DFT results

Zn2In3 (100) surface [P4/mbm, no. 127], film thickness 3.6 Å / r2SCAN+SOC / surface energy: 0.60 J/m²
Cs2TiClBr5 [I4mm], (100) surface, 11.2 Å film / DFT (r2SCAN) / surface energy: 0.11 J/m²
Mg2Zn3SSe4 [Imm2], (100) surface, 8.0 Å film / DFT (r2SCAN) / surface energy: 0.47 J/m²
L12 CrPt3 (311) surface [Pm-3m, no. 221], film thickness 4.7 Å / hybrid DFT (HSE06) (remark: doubtful: it includes the strain energy of another functional's geometry) / surface energy: 2.11 J/m²
Sn4SbAs2 [I-42m], (101) surface, 10.5 Å film / DFT (LDA) (remark: doubtful: it includes the strain energy of another functional's geometry) / surface energy: 0.64 J/m²
CrMn2Si (110) surface [Fm-3m, no. 225], film thickness 9.8 Å / DFT (PBEsol) (remark: doubtful) / surface energy: 2.93 J/m²
Ta3VW2 (110) surface [P4/mmm, no. 123], film thickness 4.5 Å / PET-OMat-S (machine-learned potential) / surface energy: 2.53 J/m²
Mg2PdSn2 (001) surface [I4_1/amd, no. 141], film thickness 19.6 Å / r2SCAN+D3(BJ)-ATM / surface energy: 0.90 J/m²
Ba2SrIn [I-4], (100) surface, 14.1 Å film / hybrid DFT (HSE06) (remark: doubtful: it includes the strain energy of another functional's geometry) / surface energy: 0.34 J/m²
In3NAsSb (010) surface [Cm, no. 8], film thickness 6.1 Å / hybrid DFT (HSE06) (remark: doubtful: it includes the strain energy of another functional's geometry) / surface energy: 0.49 J/m²
ReSeTe (001) surface [F-43m, no. 216], film thickness 10.2 Å / DFT (r2SCAN) / surface energy: 0.56 J/m²
Y2IrSi [Amm2], (010) surface, 4.1 Å film / optB88-vdW (remark: doubtful: it includes the strain energy of another functional's geometry) / surface energy: 1.60 J/m²